DFT results

r2SCAN+rVV10 predicts that a La atom occupying a Bi lattice site in rhombohedral Bi2Se3 has a distance from the La atom to its nearest neighbour, Se (charge 0) of 2.98 Å and a displacement of the La atom from the lattice site (charge 0) of 0.00 Å.